Calculated properties

According to r²SCAN+rVV10 with HSE06 band edges, silver(110) on top of cesium bromide (110), lattice match 2 (remark: this method failed a lab check: a barrier's change between two metals on one substrate) has an n-SBH of 2.36 eV and a p-SBH of 3.20 eV.
At the r²SCAN+rVV10 level, a film of cubic lanthanum oxide (110) on boron phosphide (110) shows a work of separation of 0.880 J m-2, a shortest nearest-neighbour distance across the interface of 1.39 angstrom and an interface dipole (ID) of -2.04 eV.
At the r²SCAN+rVV10 level, a film of zirconium(0001) on aluminum nitride (0001)B, lattice match 4 (remark: this method failed a lab check: work of separation) shows a work of separation of 4.58 J m-2.
At the r²SCAN+rVV10 with HSE06 band edges level, a lanthanum oxyselenide (0001)/RbLaO₂(10-11) heterostructure shows a valence band discontinuity ΔEv (positive if higher in La₂O₂Se) of 1.39 eV and a conduction band discontinuity ΔEc (positive if higher in La₂O₂Se) of -0.0932 eV.
According to r2SCAN, rhombohedral indium sesquioxide has a modulus of rigidity of 68 GPa and a Young's modulus (Y) of 182 GPa. As measured, In2O3 (phase not stated) has a Young's modulus of 160.03 GPa (film, 298 K, crystallised by plasma bombardment at -800 V bias, on glass, 30 nm indentation depth, nanoindentation).
At the r²SCAN+rVV10 level, a film of zirconium ditelluride (0001) on hexagonal boron nitride (0001) (remark: this method failed a lab check: work of separation) shows a work of separation of 0.314 J m-2.
According to HSE06 + SOC, a Cd₀.₆₈₇₅Zn₀.₃₁₂₅Se/Cd₀.₁₂₅Mg₀.₈₇₅S₀.₄₃₇₅Se₀.₅₆₂₅ heterostructure, coherently strained to (001)-oriented InP has a conduction band discontinuity ΔEc (positive if higher in Cd₀.₁₂₅Mg₀.₈₇₅S₀.₄₃₇₅Se₀.₅₆₂₅) of 0.941 eV, a valence band discontinuity ΔEv (positive if higher in Cd0.6875Zn0.3125Se) of 0.882 eV, a computed bandgap of Cd0.6875Zn0.3125Se of 1.56 eV and a computed bandgap of Cd₀.₁₂₅Mg₀.₈₇₅S₀.₄₃₇₅Se₀.₅₆₂₅ of 3.38 eV.
According to r²SCAN+rVV10 with HSE06 band edges, a lanthanum oxysulfide (0001)/Th₂N₂Te(101) heterostructure, lattice match 2 has a valence band discontinuity ΔEv (positive if higher in La₂O₂S) of -1.63 eV and a conduction band discontinuity ΔEc (positive if higher in La₂O₂S) of 0.405 eV.
According to r²SCAN+rVV10, F-43m ZnS(100) on P41212 SiO2(001) has a shortest nearest-neighbour distance across the interface of 1.87 angstrom.
At the r2SCAN level, TiTaV₃Al₂C₃ (R3m) shows a ΔHf of -0.66 eV per atom.
At the r²SCAN+rVV10 with HSE06 band edges level, P63mc PbI2(0001) [4H polytype] on P63/mmc MoS2(0001) shows a valence band discontinuity ΔEv (positive if higher in PbI₂) of -0.841 eV and a conduction band discontinuity ΔEc (positive if higher in PbI₂) of -0.0885 eV.
According to r²SCAN+rVV10, I4/mmm NbGa3(001) on P4/nmm LaSF(001) (remark: this method failed a lab check: work of separation) has a work of separation of 0.787 J m-2.
According to r²SCAN+rVV10, a film of silver(111) on zinc oxide (11-20) has a shortest nearest-neighbour distance across the interface of 2.35 angstrom and an interface dipole (ID) of -0.504 eV.
According to r²SCAN+rVV10 with HSE06 band edges, ruthenium(0001) on X1 oxyorthosilicate-type lanthanum oxyorthosilicate (100) has an n-SBH of 2.68 eV.
At the r²SCAN+rVV10 with HSE06 band edges level, vanadium(100) on top of barium zirconate (100) (remark: this method failed a lab check: a barrier's change between two metals on one substrate) shows an n-SBH of 1.08 eV and a p-SBH of 3.60 eV.
At the r2SCAN level, 4H-SiC with an a-P₂Ti₂O₉ overlayer (remark: a learned potential made the glass) shows an insulator density of 2.40 g/cm^3 and a high-frequency dielectric constant of the insulator of 2.94.